First-principles data

Mo(110)-(2×1) with 0.5 ML of O in threefold hollow sites, surface Mo atom (bonded to O and 9 Mo, and to N and 2 F of the adsorbate; 0.9 Å below the adsorbate-free surface's top heavy atom) beside reacted NF3 (split into N (on Mo) and 3 × F (on Mo)), adsorbed at a surface density of 0.89 × 10¹⁴ per cm² / r2SCAN on r2SCAN+rVV10 geometries (remark: other products may be lower) / ground-state partial charge on Mo from Bader analysis 1.13 e / Q_Bader of Mo (final state, incl. core-hole charge) 0.68 e